Computed values

Formula	Symmetry	System	Method	Remark	Result
interstitial N in a stack of amorphous Ta2O5 between TiN(001) electrodes with 5.2 more O per nm²	-	0.8 Å from the electrode's outer plane at interface 1, 8.6×10¹³ per cm²	LAK	one site in one model	Bader electrons gained by the electrode from the defect -0.89; Bader partial charge of N -0.90 e
In-Ga-Zn oxide (amorphous, 1:3:6 metal atomic ratio)	-	Zn atom (bonded to 4 O at 1.92 to 2.16 Å), non-defective cell, melt-quench realization 5	r²SCAN	such values missed their lab check; a learned potential made the glass	C_Q(⁶⁷Zn) 31.7 MHz; EFG asymmetry parameter η 0.20
reaction AlH3(N(CH3)3)* → AlH2(N(CH3)3)* + H* on Al-terminated RuAl(100) precovered with 7.4 CO per nm²	-	surface cell area 1.07 nm²	harmonic transition-state theory on rev-vdW-DF2	this method missed its lab check on clean surfaces' barriers; may be too fast, as any rise to the separated fragments isn't counted	log10 of the rate constant of the forward reaction in s⁻¹ at 200 °C 2.1; log10 of the rate constant of the forward reaction in s⁻¹ at 300 °C 4.1; log10 of the rate constant of the forward reaction in s⁻¹ at 400 °C 5.6; base-10 logarithm of the reaction probability per incident gas molecule at 300 °C, if not blocked by the layer 0.0
bare TiN(100) surface	-	surface Ti atom (bonded to 5 N, and to N of the adsorbate; level with the adsorbate-free surface's top heavy atom; one of 2 alike) beside the adsorbed product of the step N2H4 → NHNH2* + H* (N2H4 dissociates at a bond to H), coverage 0.86 × 10¹⁴ cm⁻²	r2SCAN+rVV10	the program warned about the relaxation's electronic state; the product may have lower forms	Ti-N bond length (min) 2.09 Å; maximum Ti–N bond length 2.14 Å; r(Ti_surf–N_ads) 2.32 Å
Ru	P6₃/mmc	ordered Rh-for-Ru substitution (1 per 16 Ru sites), charge-neutral Ru₁₅Rh cell with P6̄m2 symmetry, under [0001] uniaxial tensile stress, remaining stresses zero	r²SCAN	not checked against measurements; earlier instabilities weren't tested; the pure host has one before its peak	ideal tensile strength (ITS, first local maximum in true stress) 40.7 GPa; engineering strain at the peak of the tensile stress–strain curve 10 %; relative change in theoretical tensile strength σth vs. the pure host -10.4 %
amorphous ternary oxide containing gallium and zinc in a mole ratio of 1 to 1	-	H atom (of a hydroxyl; nearest O at 0.979 and 1.90 Å; its O has Zn at 1.96 Å (which has 4 O), Zn at 2.04 Å (4 O), Zn at 2.12 Å (4 O)) at interstitial H (charge +1; as a hydroxyl; nearest metals Zn at 2.4 Å, Zn at 2.4 Å, Zn at 2.6 Å, Ga at 2.7 Å and Zn at 2.7 Å)	r²SCAN	such values missed their lab check, which had only other elements; a learned potential made the glass; includes a lasting rearrangement of the glass	²H quadrupole coupling constant C_Q 0.251 MHz; EFG asymmetry parameter η 0.06
O_i near the a-Al₂O₃/a-SiO₂ interface	-	0.1 Å deep in the a-SiO₂ layer measured from interface 2, with bonds to 1 Al and 1 O when charged +1, and to 3 Al when charged -2	HISS	one site in one model; not converged with the cell's size; the same calculation in HSE06 missed its lab check	effective correlation energy U_eff at charge state 0 0.73 eV
amorphous HfO₂ film on amorphous SiO₂	-	interstitial O (charge 0; 0.7 Å into the amorphous SiO2 from the interface; nearest its centre are O at 0.0 Å, Si at 1.6 Å and Hf at 2.0 Å) in a stack	PBEsol on HSE06 geometries	atoms' shifts narrowly missed their lab check; one small model of the interface; includes a wider rearrangement of the stack; atoms move off their sites	initial-state O 1s XPS shift produced by the defect at a single atomic site 3.1 Å from its center -0.09 eV; initial-state O 1s XPS shift produced by the defect at a single atomic site 3.2 Å from its center -0.08 eV; initial-state Si 2p XPS shift produced by the defect at a single atomic site 3.3 Å from its center -0.07 eV; initial-state O 1s XPS shift produced by the defect at a single atomic site 3.4 Å from its center -0.07 eV; initial-state O 1s XPS shift produced by the defect at a single atomic site 3.6 Å from its center -0.06 eV; initial-state Hf 4f XPS shift produced by the defect at a single atomic site 3.7 Å from its center -0.09 eV
a 4-atom Mg cluster on bare GaN(10-10)	-	lowest form found, unreacted with the surface	HSE06+D3(BJ)//r2SCAN+rVV10	the same calculation in r2SCAN+rVV10 missed its lab check; the intact adatom is only metastable	Eb/n relative to isolated adatoms (positive = attractive) 0.08 eV
carbon substituting for oxygen together with added hydrogen near the amorphous HfO₂/amorphous InGaZnO₄ interface	-	at a depth of 0.9 Å in amorphous InGaZnO₄ from interface 1	HISS	one site in one model; one charge is only metastable; includes a wider rearrangement of the stack; an unsure charge correction; the same calculation in HSE06 missed its lab check	ε(+3/+2) − E_VBM, a-InGaZnO₄ 5.69 eV
cubic TiRu	Pm3̄m	fluorine trapped by the titanium vacancy, F with 1 Ru and 4 Ti neighbors, one Ru having left its site to become an antisite on the Ti sublattice	r²SCAN	-	lowest of the three local vibrational mode energies of F (host atoms fixed) 29 meV; energy quantum of the second-highest of the three localised fluorine vibrations with the host held fixed 36 meV; energy of the highest of the three local vibrational modes of F in a frozen host lattice 47 meV
bare Si(100) p(2x2) slab with tilted dimers	-	one impact of a neutral 50 eV Ar atom, incidence at 30° to the normal, projectile path 0.69 Å from Si at the surface top and 1.27 Å from Si 1.4 Å under the surface top, 0 K slab, depths from the highest atom of the host, negative above it	r2SCAN molecular dynamics	one trajectory, not a mean	potential energy gain after 0.8 fs 0.00 eV; potential energy gain after 5 fs 0.16 eV; potential energy gain after 9.2 fs 1.08 eV; potential energy gain after 13.5 fs 4.03 eV; potential energy gain after 18.1 fs 15.09 eV; potential energy gain after 19.1 fs 17.09 eV
reaction [Hf(C₂O₄)(H₂O)₆]²⁺ ⇌ [Hf(C₂O₄)(OH)(H₂O)₄]⁺ + H₂O + H⁺ in aqueous solution	-	ligand, in any protonation state: oxalate	ωB97M-V/SMD//B3LYP-D4 with 12 explicit outer waters plus a DLPNO-CCSD(T) correction found without them	the same calculation in ωB97M-V/SMD missed its lab check; the method's mean absolute error on like measurements is 1.9 log units	pKa (25 °C) -1.2
orthorhombic MoN	Pnma	interstitial chromium diffusion, setting with b shortest and a longest	optB86b-vdW on r2SCAN geometries	not checked against measurements; the perfect host can distort, which makes this less sure	migration energy along [010] 3.81 eV; upper bound on Em for in-plane migration in (001) 3.92 eV; upper-bound activation energy for migration in three dimensions 4.13 eV; transition-state solution energy of Cr, highest saddle, vs. elemental bulk Cr 7.87 eV
wurtzite BeO	P6₃mc	F_O-F_O associate, charge state 0	r²SCAN	leaves out electrons in basins with no nucleus	Q_O (Bader, single atom at r = 3.9 Å from the defect centre) -1.74 e; Q_Be (Bader, single atom at r = 3.9 Å from the defect centre) 1.71 e; Q_O (Bader, single atom at r = 4.0 Å from the defect centre) -1.71 e
amorphous ternary oxide containing gallium and zinc in a mole ratio of 1 to 2	-	O atom (bonded to 4 Zn; 3.89 Å from the defect) at an O vacancy holding one H (charge -1; as H on metal; the missing O was bonded to 1 Ga and 3 Zn; nearest metals Zn at 1.8 Å, Zn at 1.9 Å, Zn at 1.9 Å, Ga at 2.3 Å and Zn at 3.2 Å)	r²SCAN	such values missed their lab check; a learned potential made the glass; metals trap two of the electrons, and in HSE06 such forms are almost never as stable as charge +1	¹⁷O C_Q 2.35 MHz; EFG asymmetry parameter η 0.67
Mg-doped AlAs (F-43m, 6.8×10²⁰ cm⁻³, 3.12% of Al sites substituted)	-	periodically repeated neutral dopants, lattice constants fixed at the undoped r2SCAN values, no SOC	HSE06 on r2SCAN geometries	not checked against measurements	depth of the Fermi level below the VBM (pristine host, same hole density, compensating jellium) 0.153 eV
H_i in a-In-W-O (In:W = 14:1)	-	avg. over sites	r²SCAN	a learned potential made the glass; not checked against measurements; some of its traps are shallow in r2SCAN, and may ionise in a larger cell	E(OH beside 2 trapped e⁻) − E(hydride) at charge -1 -0.58 eV
HfC	Fm-3m	Al migration by the vacancy mechanism, on C's site, paired with a vacancy of C	HSE06 on r2SCAN geometries	not checked against measurements; a hybrid on so coarse a k-mesh is unreliable in a metal; activation energies built on it missed their lab check	barrier to long-range 3D migration 2.87 eV
the reaction CH2NH* → CH2* + NH* on Al/Cu-terminated θ-CuAl2(101)	-	-	optB88-vdW//rev-vdW-DF2	not checked against measurements	energy change of the surface reaction, each species adsorbed on its own -0.37 eV
InP	-	W_In defect, charge-neutral paramagnetic centers with 1 unpaired electron, N_def = 1×10^20 cm^-3	HSE06 (partly with r2SCAN force constants) + T-matrix and Boltzmann transport	the same calculation in r2SCAN missed its lab check; leaves out scattering by the defect's spin or reorientation; from a small supercell, whose images affect the defect strongly	relative lowering of the 300 K lattice thermal conductivity 51 %; excess thermal resistivity at room temperature 15 m K/kW
hydroxyl-covered monoclinic HfO₂(1̄11) with OH densities of 2.3 nm⁻² (terminal) and 2.3 nm⁻² (bridging)	-	W atom (bonded to 6 Cl, and to O of the surface) of intact adsorbed WCl6, coverage 0.76 × 10¹⁴ cm⁻²	r2SCAN on r2SCAN+rVV10 geometries	at best metastable, as a reacted form is lower; a bond of the surface opens	Bader effective charge of tungsten in the ground state 2.52 e
transition state of the gas-phase reaction Al(CH3CH(CH3)O)(CH3)2 + Si(OH)3(Si(OH)3) → Al(CH3CH(CH3)O)(Si(OH)3)(CH3) + Si(OH)3(CH3)	-	singlet path, step 2 of 2; second reactant: a molecular model of an oxygen vacancy, which is an Si-Si bond; surface modeled: silica	ωB97X-D3(BJ)	another of the model's groups binds in the highest saddle, which may lie too low	Mayer bond order of the extra aluminum–silicon bond connecting the two reactant fragments 0.12; overall charge on the first reactant's atoms by Hirshfeld (stockholder) partitioning -0.13 e
Si-terminated ZrSi₂(021) surface with one Si atom at 5.6 Å depth replaced by Mg	-	lattice constants c < a < b	RPBE on rescaled rev-vdW-DF2 geometries	the same calculation in rev-vdW-DF2 missed its lab check on pure metals	formation energy of substitutional Mg on the Si site (referenced to the elemental solids) 1.45 eV